{"compound": "MgSiO3", "space_group": "C2/m", "method": "DFT (PBEsol)", "shortest interatomic distance involving Mg [angstrom]": 1.902}
{"compound": "BiAsSe4", "space_group": "Cm", "method": "DFT (PBE)", "ΔHf [eV/atom]": 0.01}
{"compound": "calcium peroxide", "space_group": "I4/mmm", "system": "same cell size and shape as SrO2", "method": "GLLB-SC", "conduction-band effective mass [m_0]": 1.27}
{"compound": "PtCdSeTe", "space_group": "P4/mmm", "method": "SCAN", "density of states within about 0.2 eV of the Fermi energy [states/eV per atom]": 0.334, "average band velocity magnitude at EF [10⁵ m/s]": 10.14}